Calculated properties

amorphous InGaZnO4 (cooled at 3 K/ps), In atom (bonded to 6 O; 3.78 Å from the defect) at interstitial H (charge -1; as H on metal; nearest metals In at 1.8 Å, Ga at 1.9 Å, Ga at 2.5 Å, Ga at 2.8 Å and In at 3.8 Å) | r2SCAN (remark: such values missed their lab check, which had only other elements; a learned potential made the glass; usually not the lowest form at this charge; includes a lasting rearrangement of the glass) | C_Q(¹¹⁵In) -92 MHz | quadrupolar asymmetry parameter η_Q 0.10